Computed values

1. In2TeS2 in I41md: G₀W₀@r2SCAN (with r2SCAN's spin-orbit coupling added) calculated ΔEg (direct minus fundamental, SOC-corrected G0W0) 0.00 eV